Simulation summary

Boltzmann transport in two models of scattering (r2SCAN's bands fitted to HSE06's, with spin-orbit coupling) predicts that Sb2TeSe2 [R3m] (temperature: 600, bands: hse06, doping: 19) has a two-signed Seebeck coefficient at 600 K of 0.0 μV/K.
Boltzmann transport in two models of scattering (r2SCAN's bands fitted to HSE06's, with spin-orbit coupling) predicts that OTeTh [P4/nmm, no. 129] (temperature: 600, bands: hse06, doping: 20) has a two-signed Seebeck coefficient at 600 K of -23 μV/K.